First-principles data

Compound; Space group; System; Functional; Magnetic moment [μB/atom]
TmVO4; I41/amd; -; DFT-PBEsol; 0.33
Tb2Fe2CSi2(010) slab; C2/m; 7.8 Å slab; DFT-PBEsol; 1.82